Relaxed structures from a DFT study of a free-standing 2.12 nm thick (001) film of Os2Al3 (I4/mmm); 15 atomic layers, both faces Al-terminated and cut 1.26 Å above the next Os layer

They can include metastable forms, forms that only their symmetry keeps from distorting, and reference structures, such as a clean host or a free molecule. Many lattices were held, and may come from another functional.

A film (9 Al and 6 Os atoms), relaxed in PBEsol:
15
Lattice="3.1061 0 0 0 3.1061 0 0 0 34.7" pbc="T T F"
Al 0 0 7.573
Os 1.553 1.553 8.765
Al 0 0 10.303
Os 1.553 1.553 11.786
Al 0 0 13.061
Al 1.553 1.553 14.575
Os 0 0 15.842
Al 1.553 1.553 17.35
Os 0 0 18.858
Al 1.553 1.553 20.125
Al 0 0 21.639
Os 1.553 1.553 22.914
Al 0 0 24.397
Os 1.553 1.553 25.935
Al 0 0 27.127

A film (9 Al and 6 Os atoms), relaxed in r2SCAN:
15
Lattice="3.1061 0 0 0 3.1061 0 0 0 34.7" pbc="T T F"
Al 0 0 7.586
Os 1.553 1.553 8.747
Al 0 0 10.305
Os 1.553 1.553 11.793
Al 0 0 13.058
Al 1.553 1.553 14.575
Os 0 0 15.836
Al 1.553 1.553 17.35
Os 0 0 18.864
Al 1.553 1.553 20.125
Al 0 0 21.642
Os 1.553 1.553 22.907
Al 0 0 24.395
Os 1.553 1.553 25.953
Al 0 0 27.114
